Calculated properties

| formula | case | method | remark | result |
|---|---|---|---|---|
| B20 CoSi(001)–TaN(111)–B20 CoSi(001) junction with the rock-salt TaN layer 7 atomic planes thick and terminated by N | listed from the bottom up, matched at 5:12:5 surface cells, strained by up to 2.7%, each crystal's close-packed rows turned from the last one's by 7° then 7° | r2SCAN meta-GGA | this method missed its lab check; an idealized interface; a layer is distorted or partly rebuilt; counted to the lower form of the bare face | work of adhesion (between the lower CoSi and the TaN) 1.22 J/m²; work of adhesion (between the TaN and the upper CoSi) 1.38 J/m² |
| the C40 VSi2(0001) / 7 atomic planes of N-terminated rock-salt TiN(111) / C40 VSi2(0001) junction | listed from the bottom up, matched at 3:7:3 surface cells, strained by up to 0.6%, each crystal's close-packed rows turned from the last one's by 18° then 18° | DFT (PBEsol) | the same calculation in r2SCAN missed its lab check; an idealized interface; a lower structure may exist | work of adhesion (between the lower VSi2 and the TiN) 3.29 J/m² |